HSE06 on r²SCAN+rVV10 geometries gives a free-standing (001) film of 8 cation layers cut from polar orthorhombic (Pca21) ZrO2 (polar axis c, with 2 H2O taken up on each face and 1 × (H⁺ taken off on the positive face and H⁺ added on the negative face) per 27 Å² cell) (remark: not checked against measurements; sensitive to the arrangement of H; the k-mesh can miss a band edge) an E_ea relative to the bulk conduction-band edge (positively polarised face) of 1.40 eV and a χ (bulk CBM, P⁻ surface) of 0.58 eV. one-shot HSE06 on r²SCAN+rVV10 orbitals and geometries gives a slab model of the tetragonal Hf0.5Zr0.5O2 (001) surface (P42/nmc, free-standing, 6 cation layers) (top and bottom each with 1 extra O as peroxide per 26 Å² cell, alternating atomic layers of Hf and Zr, (hkl) in the 3.6 × 3.6 × 5.2 Å setting) (remark: not checked against measurements; the k-mesh can miss a band edge) a χ (bulk CBM, two-surface average) of 2.88 eV. one-shot HSE06 on r²SCAN+rVV10 orbitals and geometries gives a free-standing (001) film of 6 cation layers cut from polar orthorhombic (Pca21) HfO2 (polar axis c, with 4 H2O taken up on each face and 1 × (H⁺ taken off on the positive face and H⁺ added on the negative face) per 26 Å² cell) (remark: not checked against measurements; some molecules are loosely bound and turn easily; sensitive to the arrangement of H; the k-mesh can miss a band edge) an E_ea relative to the bulk conduction-band edge (positively polarised face) of 1.10 eV and a χ (bulk CBM, P⁻ surface) of 1.15 eV.